compound, space group, theory, bulk modulus [GPa]
Al5CuTi2, "Cmmm, #65", EAM (force field), 66